Simulation summary

With r2SCAN, we obtain for BaPtIrO6 (P312) a rms displacement along one axis at 298 K (Ba) of 0.097 Å, a rms displacement along one axis at 298 K (Pt) of 0.074 Å, a rms displacement along one axis at 298 K (Ir) of 0.075 Å and a rms displacement along one axis at 298 K (O) of 0.101 Å.
Calculations on La3Ru (Pnma) with r2SCAN yield a rms displacement along one axis at 298 K (La) of 0.131 Å and a rms displacement along one axis at 298 K (Ru) of 0.155 Å.
With r2SCAN, we obtain for Cs3LiF4 (C2/m) a rms displacement along one axis at 298 K (Cs) of 0.151 Å, a rms displacement along one axis at 298 K (Li) of 0.145 Å and a rms displacement along one axis at 298 K (F) of 0.167 Å.
With r²SCAN+rVV10, we obtain for C8H10CoN4O6S2 (P-1) a rms displacement along one axis at 298 K (Co) of 0.122 Å, a rms displacement along one axis at 298 K (C) of 0.116 Å, a rms displacement along one axis at 298 K (O) of 0.142 Å, a rms displacement along one axis at 298 K (N) of 0.123 Å, a rms displacement along one axis at 298 K (H) of 0.173 Å and a rms displacement along one axis at 298 K (S) of 0.128 Å.